DFT results

Q: What does SOGGA give for EuSSe (Cm) (remark: doubtful: it includes the strain energy of another functional's geometry)?
A: The enthalpy of mixing ΔH_mix from the Immm end members EuSe2 and EuS2 is 14.99 meV atom⁻¹.